harmonic transition-state theory on rev-vdW-DF2 gives scission of surface-bound CHCCCO into surface-bound CHCC and CO on Ir(100) (remark: this method missed its lab check on barriers) a lg(k_fwd/s⁻¹) at 200 °C of 8.5, a lg(k_fwd/s⁻¹) at 300 °C of 9.4, a lg(k_fwd/s⁻¹) at 400 °C of 10.0 and a log10(k_rev/s⁻¹) at 300 °C, per site at unit coverages of 3.0.
harmonic transition-state theory on r2SCAN+rVV10//rev-vdW-DF2 predicts that the reaction HCHO* → HCO* + H* on Rh(111) precovered with 1.3 hfac per nm² (1.57 nm² cell, hfac: hexafluoroacetylacetonate) (remark: the same calculation in rev-vdW-DF2 missed its lab check on clean surfaces' barriers; the slab's lower magnetic state isn't used) has a lg(k_fwd/s⁻¹) at 200 °C of 13.0, a lg(k_fwd/s⁻¹) at 300 °C of 13.1, a lg(k_fwd/s⁻¹) at 400 °C of 13.1 and a log10(k_rev/s⁻¹) at 300 °C, per site at unit coverages of 7.1.
harmonic transition-state theory on rev-vdW-DF2 gives the reaction Si2H6* → 2 SiH3* on Ru(10-15) precovered with 8.9 O per nm² (1.35 nm² cell) (remark: this method missed its lab check on clean surfaces' barriers; it may split as it lands; the layer rearranges into a higher form than its reference, and a lower one may exist; the search may have missed a lower arrangement of the layer) a lg(k_fwd/s⁻¹) at 200 °C of 7.7, a lg(k_fwd/s⁻¹) at 300 °C of 8.6 and a lg(k_fwd/s⁻¹) at 400 °C of 9.2.